When a surface Ru atom (bonded to 6 Al and 4 Ru, and to Hf and I of the adsorbate; 0.1 Å above the adsorbate-free surface's top heavy atom; one of 2 alike) beside intact adsorbed HfI4 on bare RuAl(110) (coverage 1.00 per nm²) is calculated with PBEsol ΔSCF on r2SCAN+rVV10 geometries (remark: its lab check passed, but had no case like this; partly dissociated, with a bond stretched by over 18%), the Ru 3d5/2 binding energy shift relative to the substrate peak is 0.35 eV.